Q: What does r2SCAN+rVV10 give for the band of the torsion of OH bonded to Zn (4 modes per cell) on hydroxyl-terminated wurtzite-type ZnO(10-10) with 3.0 terminal and 3.0 bridged OH per nm² plus 3.0 coadsorbed H2O per nm² (simulation cell of 1.3 nm²)?
A: The fraction of the band's vibrational character from the assigned motion is 75 %.

Task: estimate the r2SCAN+rVV10 result for the band of the rock of CH3 bonded to Si (mixed with the antisymmetric Si-C stretch of CH3 bonded to Si; the 3rd highest in wavenumber of 3 such; 2 modes per cell) at the reacting site after the step SiMe3(NMe2) → SiMe3* + NMe2* on clean alpha-Al2O3 (0001) (simulation cell of 1.4 nm²) (remark: the product may have lower forms).
Answer: fraction of the band's vibrational character from the assigned motion 71 %

Task: estimate the r2SCAN+rVV10 result for the band of the rock of SiH2 bonded to Ge and Si (mixed with the rock of SiH3 bonded to Si; motion of the slab's own bonds; one mode per cell) at the reacting site after the step Si2H6(g) → Si2H5* + H* (at the two atoms of one dimer (bare Si and bare Ge)) on Si(001)-(2×1) surface terminated with hydrogen except at the reaction site (simulation cell of 2.4 nm²) (remark: the product may have lower forms; less sure, as it couples to atoms that were held).
Answer: fraction of the band's vibrational character from the assigned motion 40 %

Task: estimate the r2SCAN+rVV10 result for the band of the twist of CH2 bonded to C and Si (mixed with the rock of CH3 bonded to C; the higher in wavenumber of 2 such; one mode per cell) at the reacting site after the step O-H* + Si(nPr)(OMe)3 → O-Si(nPr)(OMe)2* + MeOH on amorphous SiO2 surface carrying 4.1 × 10¹⁴ OH/cm² (simulation cell of 1.5 nm²) (remark: one small patch, and a learned potential made the glass; the product may have lower forms).
Answer: fraction of the band's vibrational character from the assigned motion 32 %

Q: What does r2SCAN+rVV10 give for the band of the rock of CH3 bonded to Si (mixed with the antisymmetric Si-C stretch of CH3 bonded to Si; the 3rd highest in wavenumber of 3 such; 2 modes per cell) at the reacting site after the step O-H* + SiMe3(NMe2) → O-SiMe3* + HNMe2 on 4H-SiC(0001) passivated with one OH group per surface silicon (simulation cell of 1.0 nm²) (remark: an idealized termination; the product may have lower forms)?
A: The fraction of the band's vibrational character from the assigned motion is 62 %.

Q: What does r2SCAN+rVV10 give for the band of the bend of CH bonded to two C (the 3rd highest in wavenumber of 8 such; 2 modes per cell) at the reacting site after the step aniline → NHPh* + H* (aniline dissociates at a bond to H) on bare Cu(111) (0.9 nm² cell) (remark: the product may have lower forms)?
A: The fraction of the band's vibrational character from the assigned motion is 71 %.

Task: estimate the r2SCAN+rVV10 result for the band of the bend of NH bonded to two Si (mixed with the wag of NH2 bonded to Si; the lower in wavenumber of 2 such; 9 modes per cell) on β-Si3N4(0001) with 6.0 NH2 and 6.0 NH per nm² (1.5 nm² cell).
Answer: fraction of the band's vibrational character from the assigned motion 76 %

Task: estimate the r2SCAN+rVV10 result for the band of the Al-N stretch of NH2 bonded to Al (mixed with the motion of the slab's own bonds; the higher in wavenumber of 2 such; one mode per cell) on AlN(0001) with 0.75 ML NH2 and 0.25 ML NH3 on the top-layer Al atoms (simulation cell of 1.0 nm²) (remark: the slab has an unscreened polarization field; less sure, as it couples to atoms that were held).
Answer: fraction of the band's vibrational character from the assigned motion 49 %

Q: What does r2SCAN+rVV10 give for the band of the torsion of OH2 bonded to Hf (3 modes per cell) on hydroxylated (-111) facet of monoclinic HfO2 holding 2.3 H2O molecules per nm² alongside 2.3 terminal and 2.3 bridging OH groups per nm² (simulation cell of 1.3 nm²)?
A: The fraction of the band's vibrational character from the assigned motion is 76 %.

Q: What does r2SCAN+rVV10 give for the band of the twist of SiH2 bonded to C and Ge (mixed with the rock of CH3 bonded to Si; one mode per cell) at the reacting site after the step SiH3CH3(g) → SiH2CH3* + H* (at two bonded surface atoms (bare Ge and bare Ge)) on otherwise H-covered Ge(110) (1.4 nm² cell) (remark: the product may have lower forms)?
A: The fraction of the band's vibrational character from the assigned motion is 71 %.

Q: What does r2SCAN+rVV10 give for the band of the torsion of OH bonded to Ga (the higher in wavenumber of 2 such; 2 modes per cell) on hydroxylated β-Ga2O3(010) bearing 5.8 terminal OH and 5.8 μ-OH per nm² (simulation cell of 1.4 nm²) (remark: noisy force constants)?
A: The fraction of the band's vibrational character from the assigned motion is 74 %.

Task: estimate the r2SCAN+rVV10 result for the band of the wag of OH2 bonded to Zr (mixed with the rock of OH2 bonded to Zr; 3 modes per cell) on hydroxylated (-111) facet of monoclinic ZrO2 holding 2.3 H2O molecules per nm² alongside 2.3 terminal and 2.3 bridging OH groups per nm² (simulation cell of 1.3 nm²).
Answer: fraction of the band's vibrational character from the assigned motion 48 %